DFT results

Formula & System & Functional & Remark & Result \\
\hline
clean Pt(111) & one impact of a neutral 6.8 eV Xe atom, approach at 30° from perpendicular, extrapolated incoming path passing two first-layer Pt atoms at 1.11 and 1.77 Å, target temperature 0 K, depth increasing inward from the highest host atom & r2SCAN molecular dynamics & one trajectory, not a mean & Ek(projectile) at t = 1.3 fs 6.85 eV; Ek(projectile) at t = 24 fs 6.90 eV; Ek(projectile) at t = 44.4 fs 6.89 eV; Ek(projectile) at t = 65 fs 6.62 eV; Ek(projectile) at t = 86.3 fs 5.61 eV; Ek(projectile) at t = 117.8 fs 1.40 eV \\
aqueous cleavage of the Hf-O bond of Hf(OH)3-OAl(OH)2(H2O) (a cluster model of doped or mixed HfO2) by H3PO4 & microsolvated by 3 additional H2O, etchant at 1 M, associative route (new group binds the metal first), not the lowest identified & LC-ωPBE-D3(BJ)/SMD//B3LYP-D4 & this method missed its lab check; the metal has fewer neighbors than in many solids, so may react far more easily than its film; the metal may hold too few waters; ωB97M-V's barriers on metals are below measured ones; forms with a further bridge, which can be much lower, were left out & Gibbs free energy of activation ΔG‡ at 25 °C for the greatest climb from the reactants or any previously reached minimum 61.7 kJ mol⁻¹ \\
Sb substituting for Ga in free-standing monolayer GaTe & - & HSE06 & such values missed their lab check & transition level ε(+/0) measured from the VBM 0.56 eV; transition level ε(+/0) measured down from the CBM 1.62 eV; vacuum-aligned ε(+1/0) -5.17 eV; transition level ε(0/-) measured from the VBM 1.99 eV; transition level ε(0/-) measured down from the CBM 0.18 eV; vacuum-aligned ε(0/-1) -3.74 eV \\
aqueous cleavage of the Ge-S bond of Ge(OH)3-SGeH3 (a cluster model of sulfur-passivated germanium) by OH⁻ & microsolvated by 3 extra waters, 1 mol/L etchant, associative route & PBE0-D3(BJ)/SMD//B3LYP-D4 & this method missed its lab check & ΔGRC relative to isolated reactants (T = 25 °C) -15.2 kJ mol⁻¹; free energy of the Ge–O bond-forming transition state TS1 relative to the isolated reactants at 25 °C 33.5 kJ mol⁻¹; relative Gibbs energy of the intermediate adduct (25 °C, separated reactants taken as zero) -0.8 kJ mol⁻¹; G_rel(TS2) at 25 °C (Ge–S bond rupture, isolated reactants = 0) 5.2 kJ mol⁻¹; free energy of the product complex with respect to the isolated reactants at 25 °C -23.1 kJ mol⁻¹ \\
gas-phase diatomic PCl dissociating to P + Cl & - & ωB97M-V//ωB97X-D3(BJ) & not checked against measurements & bond cleavage energy at 0 K 3.43 eV \\
the Σ19 (116)[1-10] symmetric tilt grain boundary in fcc Ir & - & PBEsol & the same calculation in r2SCAN missed its lab check; may depend on the cell's size & σGB (grain boundary energy) 1.794 J/m2 \\
sandwich of non-crystalline SiO2 between tungsten (110) slabs enriched in oxygen by 1.8 atoms per nm² & O atom (bonded to 1 Si at 1.67 Å and 1 W at 1.91 Å with an angle of 103°; 2.1 Å into the amorphous SiO2 from the electrode's outer plane) in a stack & LAK ΔSCF on r2SCAN geometries & atoms' shifts narrowly missed their lab check; one small model of the interface; the stack has a lower, rebuilt form; the shift's zero is unsure by a few tenths of an eV & O 1s CLS vs. mean BE in a-SiO2 at 3–5.5 Å from the metal -2.62 eV \\
gas-phase reaction Hf(vinyl)Cl3 → HfCl3 + vinyl & - & ωB97M(2)//PBE0-D3(BJ) & not checked against measurements & DH_298 (bond dissociation enthalpy) 359.5 kJ mol⁻¹ \\